First-principles data

Q: What does r²SCAN give for a Zn atom (bonded to 5 O; 3.86 Å from the defect) at an O vacancy holding one H (charge +1; as H on metal; the missing O was bonded to 2 In and 2 Zn; nearest metals Zn at 1.8 Å, Zn at 1.8 Å, In at 2.6 Å, In at 2.7 Å and Ga at 2.8 Å) in amorphous InGaZnO4 (cooled at 270 K/ps) (remark: such values missed their lab check; a learned potential made the glass)?
A: The QCC C_Q for Zn-67 is -17.7 MHz and the η<sub>Q</sub> is 0.89.